## a-In–Ga–Zn–O with cation ratio In:Ga:Zn = 1:1:2, In atom (bonded to 4 O; to 5 O without the defect; 3.94 Å from the defect) at interstitial H (charge -1; as H on metal; nearest metals Ga at 1.6 Å, In at 2.2 Å, Zn at 2.6 Å, Zn at 2.7 Å and Ga at 3.6 Å)
DFT (r2SCAN) results
remark: such values missed their lab check, which had only other elements; a learned potential made the glass; usually not the lowest form at this charge; includes a lasting rearrangement of the glass
quadrupole coupling C_Q of ¹¹⁵In: -289 MHz
field-gradient asymmetry η: 0.32